Simulation summary

Q: What does HSE06@PBE give for a two-dimensional (2D) nanosheet of YBiI6 in R3 (2-layer slab)?
A: The theoretical energy gap is 3.9 eV.